Computed values

hydroxylated anatase TiO2(001), with 4.7 terminal OH per nm², surface O atom (bonded to H and Ti, and to Ti of the adsorbate; donating an H bond to O; level with the adsorbate-free surface's top heavy atom) beside the adsorbed product of the step O-Ti(OiPr)3* + O3 → O-Ti(OiPr)2(OCMe2-OOOH)* (earlier: Ti(OiPr)4 binds at O-H and loses OiPr as iPrOH), coverage 0.78 per nm² by r2SCAN+rVV10 (remark: the real surface's full reconstruction is left out; the product may have lower forms) -> bond length d(O-H) 0.98 angstrom, bond length d(O-Ti) 1.88 angstrom, O–Ti bond length to the adsorbate 2.20 angstrom, length of the hydrogen bond donated to oxygen, measured between H and the acceptor 2.07 angstrom
cubic boron arsenide in F-43m, No. 216, Fe at an interstitial site, neutral defect with 2 unpaired electrons by HSE06 (partly with r2SCAN force constants) + T-matrix and Boltzmann transport (remark: the same calculation in r2SCAN missed its lab check; leaves out scattering by the defect's spin or reorientation; from a small supercell, whose images affect the defect strongly) -> κ_ph (T = 300 K, n_def = 1 × 10¹⁷ cm⁻³) 1570 W m-1 K-1, phonon thermal conductivity at 300 K and a defect density of 1 × 10¹⁸ cm⁻³ 1230 W m-1 K-1, κ_lat(300 K) at a defect concentration of 1×10¹⁹ cm⁻³ 496 W m-1 K-1, lattice thermal conductivity at 300 K for a defect concentration of 1 × 10²⁰ cm⁻³ 152 W m-1 K-1, k_L (300 K, defect conc. 1e21 cm⁻³) 61.8 W m-1 K-1
amorphous In-Ga-Zn oxide (In:Ga:Zn = 4:1:1), O atom (bonded to 2 In and 1 Ga; to 2 In, 1 Ga and 1 Zn without the defect; 2.61 Å from the defect) at an O vacancy holding one H (charge -1; as H on metal; the missing O was bonded to 2 In, 1 Ga and 1 Zn; nearest metals Zn at 1.8 Å, In at 1.8 Å, Zn at 2.5 Å, In at 2.7 Å and In at 3.5 Å) by LAK on r2SCAN geometries (remark: such values missed their lab check; a learned potential made the glass; it may ionize in a larger cell; metals trap two of the electrons, and in HSE06 such forms are almost never as stable as charge +1) -> oxygen-17 quadrupolar coupling C_Q 4.46 MHz
gas-phase DI channel e⁻ + GeH3I → 2e⁻ + GeH2I⁺ + H by ωB97M-V//ωB97X-D3(BJ) (remark: not checked against measurements) -> thermochemical threshold at 0 K 11.09 eV
neutral Be atom interacting with a neutral Sc atom in vacuum, unrestricted formalism, lowest electronic state obtained by scalar-relativistic r2SCAN -> twice the total spin projection (2S_z) at 1.3 Å 1, twice the total spin projection (2S_z) at 1.4 Å 1, twice the total spin projection (2S_z) at 1.5 Å 1, twice the total spin projection (2S_z) at 1.6 Å 3, twice the total spin projection (2S_z) at 1.8 Å 3, twice the total spin projection (2S_z) at 2 Å 3
SiH2F2(a) → SiHF2(a) + H(a) on the Mo(110) facet by optB88-vdW//rev-vdW-DF2 (remark: not checked against measurements) -> Δ_rE for separately adsorbed species -0.25 eV
otherwise hydrogen-terminated Si(110) surface, reaction Si2H6(g) → Si2H5* + H* (dissociative adsorption; Si2H5 goes to the Ge atom and H to the Si atom) at two bonded surface atoms (bare Si and bare Ge), surface supercell of 1.25 nm² by r2SCAN+rVV10 (remark: this method missed its lab check on barriers) -> transition-state energy relative to the adsorbed state 0.35 eV, TS energy vs. separated reactants -0.12 eV, reverse barrier height E_b,rev 2.02 eV, overall energy barrier (largest rise from any state to a later one) 0.35 eV
bare Cu(111), reaction Et2S2 → C2H5S* + C2H5S* (Et2S2 = diethyl disulfide), 0.88 nm² cell by optB88-vdW//r2SCAN+rVV10 (remark: not checked against measurements) -> E(adsorbed products) − E(separated reactants) -2.33 eV
bare ruthenium(0001), reaction Hf(MeCp)2Me(OMe) → C14H19HfO* + H* (by C-H scission; Hf(MeCp)2Me(OMe) = methoxo(methyl)bis(methylcyclopentadienyl)hafnium) at a full inhibitor layer of 3-hexyne (bound by hexyne → C6H9* + ½ H2; 3.2 per nm²), supercell area of 1.57 nm² by r2SCAN+rVV10 -> C–H distance of the forming or breaking bond in the activated complex 1.85 angstrom, H–Ru distance of the forming or breaking bond in the activated complex 2.05 angstrom, C–Ru distance of the forming or breaking bond in the activated complex 2.51 angstrom
amorphous Al2O3 with 7.2 OH per 100 Å² of surface, reaction [C4H10O3P]* + Ru(tmm)(CO)3 → [C4H10O3P]Ru(tmm)(CO)2* + CO (Ru(tmm)(CO)3 = tricarbonyl(trimethylenemethane)ruthenium) at a full inhibitor layer of butylphosphonic acid (bound by BuPO3H2 + OH* → PC4H10O3* + H2O; 5.4 per nm²), less one molecule per cell,, supercell area of 1.11 nm² by ωB97M-V//r2SCAN+rVV10 (remark: not checked against measurements; one patch of a glass that a learned potential made; the reference layer relaxed to a lower form; the slab has a lower form) -> apparent activation energy relative to the separated reactants 0.90 eV, ΔE‡ (from the adsorbed state) 1.56 eV, E(adsorbed products) − E(separated reactants) 0.59 eV, energy of the separated products relative to the separated reactants 0.86 eV
pristine NiAl(110), surface Ni atom (bonded to 6 Al and 4 Ni, and to Al of the adsorbate; 0.2 Å below the adsorbate-free surface's top heavy atom) beside intact adsorbed AlMeCl2, adsorbed at a surface density of 1.08 × 10¹⁴ per cm² by r2SCAN on r2SCAN+rVV10 geometries -> atoms-in-molecules (AIM) charge on Ni in the ground state -2.38 e, Ni Bader charge (core-hole state, incl. hole charge) -1.62 e
wurtzite GaN with Lu on 16.7% of the cation sites, (0001) film at +2% biaxial strain, one quasi-random Ga40Lu8N48 cell by r2SCAN+rVV10 (remark: not checked against measurements) -> k_t² 9.2 %
chlorine-passivated Si(100)-2×1 surface with one chlorine atom on each dimer atom, etch step Cl2(g) → Cl (on the site's neighbour Si) + Cl (on the site's own Si), with the surface's Si-Si (the named bond) parted (the first reaction of Cl2 near the Si-Si dimer bond of (*O)(*Si)(*SiCl)SiCl; O inserted in one of its back bonds), in-plane cell area of 1.18 nm² by r2SCAN+rVV10 (remark: not checked against measurements) -> adsorption energy of the pre-reaction complex (negative if exothermic) -0.21 eV, reaction energy ΔE_r (product relative to isolated reactants) -2.37 eV
pristine monoclinic HfO2(001), etch step CH3Cl(g) → CH3 (on 1 O) + Cl (on 2 Hf) (CH3Cl breaking its C-Cl bond), cell area 1.06 nm² by r2SCAN+rVV10 (remark: the surface is metastable, as it has a lower form) -> ZPE(TS) − ZPE(adsorbed state) -0.06 eV, ΔZPE of the transition state relative to the separated reactants -0.02 eV, ZPVE correction to the adsorption energy before reaction 0.05 eV, ΔE_ZPE for the reaction, from isolated reactants to product 0.07 eV
gas-phase ion-pair formation e⁻ + TiF2(NMe2) → TiF2⁺ + NMe2⁻ + e⁻ by PBE0-D3(BJ)//ωB97X-D3(BJ) (remark: not checked against measurements) -> thermochemical threshold at 0 K 11.07 eV
Cl-doped 2H-WS2 (P63/mmc) with 1.56% of S sites substituted (5.7×10²⁰ cm⁻³), layered bulk, neutral dopants in a periodic supercell, undoped r2SCAN+rVV10 lattice parameters, without SOC by r2SCAN on r2SCAN+rVV10 geometries (remark: not checked against measurements) -> chlorine character of the conduction band edge 2.4 %, spin splitting at the bottom of the conduction band (E_minority − E_majority) 0.012 eV
BaIrIn4 in Pmma, r2SCAN structure, axes b < c < a by DFT-PBEsol -> ρλ along the a axis at constant λ 28.6 ×10⁻¹⁶ Ω m², (ρ₀λ)_b, constant mean free path 20.8 ×10⁻¹⁶ Ω m², ρλ along the c axis at constant λ 39.6 ×10⁻¹⁶ Ω m², ρ·λ (constant-MFP model, with ρ taken as 3/Tr σ) 27.7 ×10⁻¹⁶ Ω m²
Li2AuSn in F-43m, r2SCAN structure by DFT-HSE06 -> ρ₀λ product (constant mean free path approximation) 11.9 ×10⁻¹⁶ Ω m²
•C≡Si3 center with H added close to the SiO2/4H-SiC{0001} interface, at a depth of 0.9 Å in 4H-SiC, measured from interface 2 between its C face (000-1) and SiO2 by DFT-r2SCAN (remark: one site in one model; a lower structure may be missing; the same calculation in HSE06 missed its lab check) -> energy gain on capture of a free H atom (positive if bound) without change of the charge state 0 4.28 eV, binding energy with respect to free atomic hydrogen (positive when bound) for E_F at the valence band edge of 4H-SiC 4.28 eV, energy released on binding a free H atom with the Fermi level in the middle of the 4H-SiC band gap 4.28 eV, hydrogen binding energy referenced to the isolated atom in the n-type limit (Fermi energy at the CBM of 4H-SiC, positive if favorable) 3.17 eV
α-cristobalite SiO2(101) with 4.9 single silanols per nm², recoil ejection of H from the surface, one trajectory with 7.426 eV imparted along the outward normal to the topmost atom, H, held to the surface by 1 H-O bond, 1.63 nm² surface cell at 0 K by r2SCAN molecular dynamics -> restoring force on H at 1.46 fs 4.04 eV/Å, restoring force on H at 3.12 fs 5.49 eV/Å, restoring force on H at 5.22 fs 3.44 eV/Å, restoring force on H at 9.16 fs 0.95 eV/Å, restoring force on H at 14.97 fs 0.19 eV/Å
gas-phase oxidative addition IrCp(CO) + Si2H6 → Ir(SiH3)2Cp(CO) by PBE0-D3(BJ)//ωB97X-D3(BJ) (remark: the same calculation in ωB97M-V missed its lab check on transition metals' reaction enthalpies; strong spin-orbit coupling is left out) -> enthalpy of reaction at 298 K -344.9 kJ mol⁻¹
As2Se3 in C2/m, Ge on As's site, on the 4i site with 6 Se neighbours at a mean 2.68 Å by r2SCAN+rVV10 with HSE06 band edges (remark: a charge may not be stable; such peaks were too low in GaN; this method missed its lab check on levels) -> luminescence band maximum for radiative capture of an electron by the defect with charge 0 0.36 eV
clean (111) surface of iridium, C atom (bonded to H and 2 C, and to Ir of the surface; C-C 1.49 to 1.52 Å, C-surface Ir 2.19 Å) of intact adsorbed RuCp2, adsorbed at a surface density of 0.98 × 10¹⁴ per cm² by r2SCAN on r2SCAN+rVV10 geometries (remark: partly dissociated, with a bond stretched by over 18%; at best metastable, as a reacted form is lower) -> atoms-in-molecules (AIM) charge on C in the ground state -0.13 e, C Bader charge (core-hole state, incl. hole charge) -1.06 e, core-hole-induced increase in the adsorbate's Bader electron count (overestimates CT) 0.92
pristine TiN(100), reaction HfCp2Cl2 → C10H9Cl2Hf* + H* (by C-H scission, with the H going to the surface's N; HfCp2Cl2 = dichlorobis(cyclopentadienyl)hafnium), supercell area of 1.16 nm² by RPBE//r2SCAN+rVV10 (remark: not checked against measurements) -> E(adsorbed products) − E(separated reactants) 1.20 eV
rutile-structured TiO2, (111) film of C2/m symmetry, in-plane lattice interpolated 25% of the way from unstrained to IrO2, rutile prototype axes a ≤ b by DFT (LDA) (remark: the same calculation in PBEsol on the r2SCAN+rVV10 structure missed its lab check) -> a-axis high-frequency permittivity ε_∞ 7.48, b-axis optical permittivity 7.48, ε_∞ along c 8.86
gas-phase dissociation MoCpH(CO) → MoCpH + CO by r2SCAN-D4//ωB97X-D3(BJ) (remark: not checked against measurements; a ground state's spin is unsure) -> dissociation energy at 0 K 2.09 eV
low-density amorphous InGaZnO4 (4.75 g/cm³), O atom (bonded to 3 In; 3.12 Å from the defect) at an O vacancy holding one H (charge +1; as H on metal; the missing O was bonded to 2 In, 1 Ga and 1 Zn; nearest metals Zn at 2.1 Å, Ga at 2.2 Å, In at 2.6 Å, In at 2.7 Å and Ga at 3.3 Å) by DFT-r2SCAN (remark: not checked against measurements; a learned potential made the glass; without the cell's charged background, about 0.2 eV higher per unit of positive charge; with the core hole its sign may differ) -> O 1s binding energy shift without final-state effects, relative to the O average in the defect-free film 0.17 eV, O 1s binding energy shift in the initial-state approximation, relative to the same atom without the defect 0.25 eV
coherent epitaxial Au film on Al(100) by rev-vdW-DF2 (remark: the same calculation in r2SCAN+rVV10 missed its lab check on wetting) -> differential formation energy per atom of monolayer 1, unstrained bulk metal reference (wetting if negative) -0.44 eV, energy cost per atom of growing monolayer 2 from strain-free bulk metal 0.11 eV, energy cost per atom of growing monolayer 3 from strain-free bulk metal 0.00 eV, difference in surface energy between the 1 ML-covered and clean substrate, film atoms referenced to the bulk metal -0.87 J m⁻², monolayer binding energy per adatom, relative to atoms in vacuum, for the first ML (> 0 if bound) 3.81 eV, ΔE_bury per atom (first ML beneath one substrate layer) 0.00 eV
rutile TiO2 with 1 Ti replaced by Ba and 2 O by F in a supercell of 16 formula units, lowest-energy config. found, stress = 0, SG P1, ideal rutile axes, a ≤ b by DFT-PBEsol (remark: not checked against measurements; the rutile cell is partly reconstructed; the rutile cell can't hold a distortion that may lower it; the cell is polar, so this may be a frozen ferroelectric's response; undoped rutile TiO2 comes out much too soft; includes local shifts around the defects) -> polarization P from ionic displacements and formal charges 15.8 μC cm⁻²
O in place of one Ti atom in the top plane of the Si/Ti-terminated C54-TiSi2(131) surface, axis convention a < b < c, O relaxes away from the substitutional site by rev-vdW-DF2 (remark: this method missed its lab check on pure metals; metastable, as the impurity lies lower away from the site) -> substitution energy ΔE_sub (O reservoir: H2O gas minus H2, Ti reservoir: solid Ti) 0.48 eV, segregation energy E_seg with respect to the same type of site at a depth of 4.6 Å (negative if this site is favoured) -2.80 eV
one Ru atom on free-standing monolayer 1H-WS2 with one S vacancy in the upper face, where it lands from above, in a periodic sheet of 80 atoms by r2SCAN+rVV10 -> HOMO level, with the atom-side vacuum level as zero -5.20 eV, lowest unoccupied level relative to vacuum on the atom side -4.12 eV
neutral Ag atom interacting with a neutral Ba atom in vacuum, lowest potential curve found, separated-atom asymptote set to zero by scalar-relativistic MP2 (remark: not checked against measurements) -> interaction energy at a separation of 1.8 Å 9.322 eV, interaction energy at a separation of 2 Å 3.722 eV, interaction energy at a separation of 2.2 Å 1.057 eV, interaction energy at a separation of 2.4 Å -0.288 eV, interaction energy at a separation of 2.6 Å -0.977 eV